| crystal | space group | functional | result |
|---|---|---|---|
| TeSe | Fddd | r2SCAN+rVV10 | mean Bader charge (Te) 0.33 e; mean Bader charge (Se) -0.33 e |
| RbBi$_3$O$_4$Cl$_2$ | Amm2 | DFT-r2SCAN | mean Bader charge (Rb) 0.84 e; mean Bader charge (Bi) 1.89 e; mean Bader charge (O) -1.23 e; mean Bader charge (Cl) -0.79 e |
| W3GaAl3Ge2 | C2 | DFT-r2SCAN | mean Bader charge (W) -0.94 e; mean Bader charge (Ga) -0.47 e; mean Bader charge (Al) 1.67 e; mean Bader charge (Ge) -0.86 e |
| PrMoO$_4$Br | P-1 | DFT-r2SCAN | mean Bader charge (Pr) 2.29 e; mean Bader charge (Mo) 2.76 e; mean Bader charge (O) -1.08 e; mean Bader charge (Br) -0.71 e |
| Ca4Fe3CrO10 | P21/c | r2SCAN+U | mean Bader charge (Ca) 1.59 e; mean Bader charge (Fe) 1.80 e; mean Bader charge (Cr) 1.86 e; mean Bader charge (O) -1.36 e |
| K$_3$LiZr$_2$Te$_6$ | C2/m | r2SCAN+rVV10 | mean Bader charge (K) 0.78 e; mean Bader charge (Li) 0.90 e; mean Bader charge (Zr) 1.87 e; mean Bader charge (Te) -1.16 e |
| PdPt12Zn3 | P4/mmm | DFT-r2SCAN | mean Bader charge (Pd) 0.19 e; mean Bader charge (Pt) -0.22 e; mean Bader charge (Zn) 0.82 e |
| Hf$_3$Ru$_4$Sb | R-3m | DFT-r2SCAN | mean Bader charge (Hf) 1.62 e; mean Bader charge (Ru) -1.21 e; mean Bader charge (Sb) -0.02 e |